- Si(001) with an overlayer of SiO₂, Si atom (bonded to 4 O at 1.57 to 1.77 Å; 2.5 Å from the defect's centre; 5.3 Å into the amorphous SiO2 from the interface) at a Si dangling bond (backed by three O) (charge +1; 3.4 Å into the amorphous SiO2 from the interface) in a stack: r2SCAN ΔSCF on HSE06 geometries (remark: atoms' shifts narrowly missed their lab check; one small model of the interface; a final state kept from drawing electrons into an empty level; the frozen core made Si's shifts 12% too large in test molecules) core-level Si 2p binding-energy shift (relative to the same atom without the defect) 1.85 eV